Ba3Ge2Si2Te [P2_1/m] | r2SCAN+rVV10 | magnetization M: 0.00 μ_B/atom